formula, system, functional, remark, result
gaseous Rh(C10H16)(C5Me5) (C10H16 has SMILES CC1=C(C)C(C)C(C)=C1C), "from the crystal with space group Pbca, 8 formula units per primitive cell", rev-vdW-DF2, -, permanent dipole moment 0.76 D; mean distance between bonded rhodium and carbon atoms 2.190 angstrom
Al-terminated Ni2Al3(10-11) with an adlayer of NO, surface cell area 1.21 nm², rev-vdW-DF2, the surface itself rearranges; at best metastable in rev-vdW-DF2, "WF at 5.8 per nm² 5.22 eV; mean net charge per adsorbate from Bader analysis, coverage 5.8 per nm² -2.52 e"
amorphous phase of In-Ga-Zn-O with 1:2:1 cation stoichiometry, "In atom (bonded to 5 O at 2.10 to 2.21 Å), quenched, defect-free, sample ID 8", LAK on r2SCAN geometries, "such values missed their lab check, which had only other elements; a learned potential made the glass", ¹¹⁵In quadrupolar coupling constant C_Q 234 MHz
missing O atom near the interface of amorphous La2O3 with amorphous HfO2, "within a-La2O3, 2.3 Å beyond interface 1, first shell of 4 La", hybrid DFT (HSE06), one site in one model; the glass itself may hold the carrier; not converged with the cell's size; this method missed its lab check, "-1/-2 trap level above the valence band edge of amorphous La2O3 4.49 eV; trap depth below the conduction band of amorphous La2O3, -1/-2 transition 0.23 eV; -1/-2 trap level above the valence band edge of amorphous HfO2 5.19 eV; trap depth below the conduction band of amorphous HfO2, -1/-2 transition 0.37 eV"